Pt₂Re₂Se₅Te₃ (space group P3m1, trigonal) by rev-vdW-DF2 => mean density of states in a window of roughly ±0.4 eV centred on EF 0.673 states/eV per atom, spin polarization near the Fermi level 2.83 %
NbPdSi (space group Pnma, orthorhombic), -1% axial strain in the [100] direction by HISS => mean density of states in a window of roughly ±0.4 eV centred on EF 0.398 states/eV per atom, strain energy 0.953 meV per atom, uniaxial stress (tension positive) -2.087 GPa
Sc₃Ti₃P₂As₃Sb (space group Cm, monoclinic), lattice fixed to that of Y₃Sc₃P₂As₃Sb by HSE12s => mean density of states in a window of roughly ±0.4 eV centred on EF 0.385 states/eV per atom
In5Zn (space group Pmma) by HSE12s => mean density of states in a window of roughly ±0.4 eV centred on EF 0.386 states/eV per atom
TaGe2 (space group Fddd) by vdW-DF-cx => mean density of states in a window of roughly ±0.4 eV centred on EF 0.432 states/eV per atom
TaVIr₂ (space group P4/mmm, tetragonal), P4/mmm atomic arrangement with 0% mixed pairs by r2SCAN => mean density of states in a window of roughly ±0.4 eV centred on EF 0.826 states/eV per atom
Ti₂TaMoC₃ (space group P1̄, triclinic), (010) plane strained biaxially by -1% by PBEsol => mean density of states in a window of roughly ±0.4 eV centred on EF 0.422 states/eV per atom, strain energy 3.334 meV per atom, mean in-plane stress σ∥ (positive = tensile) -4.741 GPa
PtMn (space group P4/mmm, tetragonal), +2.25% axial strain in the [100] direction by HSE06 (remark: doubtful: the run may have ended in a false, metastable or unconverged electronic or spin state) => mean density of states in a window of roughly ±0.4 eV centred on EF 0.227 states/eV per atom, maximum site-projected spin moment 4.420 Bohr magnetons [lab value: unstrained PtMn (tetragonal, P4/mmm): ordered moment = 4.3 μB (for Mn, 290 K)]